crystal, symmetry, functional, result
MoHfAs, P-62m, GGA-PBEsol, elastic constant C33 312.9 GPa; elastic constant C44 129.1 GPa; Poisson's ratio (Hill average) 0.272; longitudinal speed of sound in a polycrystal 5.418 km/s; transverse speed of sound in a polycrystal 3.033 km/s; elastic Debye temperature 395.1 K
IrSc6Sb2, P-62m, GGA-PBEsol, elastic constant C33 116.1 GPa; elastic constant C44 58.66 GPa; Poisson's ratio (Hill average) 0.299; longitudinal speed of sound in a polycrystal 4.786 km/s; transverse speed of sound in a polycrystal 2.562 km/s; elastic Debye temperature 305.8 K
Ga2ZnSiAs4, I-42m, HSE, elastic constant C33 116.5 GPa; elastic constant C44 60.77 GPa; Poisson's ratio (Hill average) 0.235; longitudinal speed of sound in a polycrystal 5.255 km/s; transverse speed of sound in a polycrystal 3.093 km/s; elastic Debye temperature 362.6 K
Zr2BTe, P63/mmc, GGA-PBEsol, elastic constant C33 243.7 GPa; elastic constant C44 117.8 GPa; Poisson's ratio (Hill average) 0.230; longitudinal speed of sound in a polycrystal 5.803 km/s; transverse speed of sound in a polycrystal 3.436 km/s; elastic Debye temperature 426.8 K
IrCu3, R-3m, GGA-PBEsol, elastic constant C33 335.9 GPa; elastic constant C44 69.57 GPa; Poisson's ratio (Hill average) 0.321; longitudinal speed of sound in a polycrystal 5.062 km/s; transverse speed of sound in a polycrystal 2.602 km/s; elastic Debye temperature 376.1 K
Ag8Ni, I4/mmm, GGA-PBEsol, elastic constant C33 152.8 GPa; elastic constant C44 61.54 GPa; Poisson's ratio (Hill average) 0.362; longitudinal speed of sound in a polycrystal 4.091 km/s; transverse speed of sound in a polycrystal 1.904 km/s; elastic Debye temperature 253.7 K
Cu3Ti3S8, R-3m, r²SCAN, elastic constant C33 157.2 GPa; elastic constant C44 15.59 GPa; Poisson's ratio (Hill average) 0.370; longitudinal speed of sound in a polycrystal 5.764 km/s; transverse speed of sound in a polycrystal 2.617 km/s; elastic Debye temperature 337.3 K
SrAg2GaGe, I4mm, GGA-PBEsol, elastic constant C33 111.7 GPa; elastic constant C44 35.19 GPa; Poisson's ratio (Hill average) 0.307; longitudinal speed of sound in a polycrystal 3.964 km/s; transverse speed of sound in a polycrystal 2.090 km/s; elastic Debye temperature 252.4 K
CuRhZrSi2, I-4m2, GGA-PBEsol, elastic constant C33 302.6 GPa; elastic constant C44 87.26 GPa; Poisson's ratio (Hill average) 0.316; longitudinal speed of sound in a polycrystal 6.279 km/s; transverse speed of sound in a polycrystal 3.257 km/s; elastic Debye temperature 445.1 K
Al6VTa, P4/mmm, GGA-PBEsol, elastic constant C33 283.7 GPa; elastic constant C44 107.9 GPa; Poisson's ratio (Hill average) 0.183
GaRu2Hf3, P4/mmm, r²SCAN, elastic constant C33 197.1 GPa; elastic constant C44 74.08 GPa; Poisson's ratio (Hill average) 0.342; longitudinal speed of sound in a polycrystal 4.399 km/s; transverse speed of sound in a polycrystal 2.158 km/s; elastic Debye temperature 279.0 K
Ru2BaBP, I4mm, r²SCAN, elastic constant C33 111.8 GPa; elastic constant C44 27.68 GPa; Poisson's ratio (Hill average) 0.272; longitudinal speed of sound in a polycrystal 4.927 km/s; transverse speed of sound in a polycrystal 2.759 km/s; elastic Debye temperature 343.7 K
MgKSbCl6, P312, GGA-PBEsol, elastic constant C33 13.97 GPa; elastic constant C44 6.75 GPa; Poisson's ratio (Hill average) 0.323; longitudinal speed of sound in a polycrystal 3.120 km/s; transverse speed of sound in a polycrystal 1.596 km/s; elastic Debye temperature 172.5 K
Ag3La5, P4/mmm, GGA-PBEsol, elastic constant C33 41.55 GPa; elastic constant C44 27.03 GPa; Poisson's ratio (Hill average) 0.282; longitudinal speed of sound in a polycrystal 2.853 km/s; transverse speed of sound in a polycrystal 1.572 km/s; elastic Debye temperature 172.1 K
Al2Mg6Ba, P4/mmm, HSEsol, elastic constant C33 51.14 GPa; elastic constant C44 38.56 GPa; Poisson's ratio (Hill average) 0.212
BaSr3Sb2O, I4mm, r²SCAN, elastic constant C33 58.65 GPa; elastic constant C44 23.15 GPa; Poisson's ratio (Hill average) 0.225; longitudinal speed of sound in a polycrystal 3.931 km/s; transverse speed of sound in a polycrystal 2.341 km/s; elastic Debye temperature 242.8 K